Simulation summary

tetragonal CuCr2PaO8 (I-4m2, no. 119) / HSE / computed band gap Eg 1.6 eV